Calculated properties

When the (114) surface of ZrTiZn2 (P4/mmm) is calculated with r2SCAN, the E_surf is 1.99 J/m^2.